First-principles data

At the RPBE ΔSCF on r2SCAN+rVV10 geometries level, a surface Ir atom (bonded to H and 9 Ir; 1.2 Å below the adsorbate-free surface's top heavy atom) beside intact adsorbed SiMe3(NMe2) on Ir(111) with a quarter monolayer of O adsorbed at fcc hollows in a (2×2) pattern (coverage 0.98 per nm²) (remark: its lab check passed, but had no case like this; at best metastable, as a reacted form is lower) shows a core-level Ir 4f7/2 binding energy (from the Fermi level, calibrated to one measured line) of 60.33 eV and a core-level Ir 4f7/2 binding-energy shift (relative to the substrate's own line) of -0.48 eV.